Task: estimate the DFT (PBEsol) result for the band of the Si-O stretch of O bonded to Hf and Si (mixed with the antisymmetric Hf-O stretch of O bonded to Hf and Si; Si-O stretch of OH bonded to Si; the lower in wavenumber of 2 such; one mode per cell) at the reacting site after the step O-H* + O-HfI3* → (O)2HfI2* + HI (earlier: HfI4 binds at O-H and loses I as HI) on a-SiO$_{2}$ terminated by OH at an areal density of 4.1 nm⁻² (computational cell 1.5 nm² in area) (remark: such values missed their lab check in r2SCAN+rVV10; one small patch, and a learned potential made the glass; the product may have lower forms).
Answer: harmonic wavenumber 963 cm-1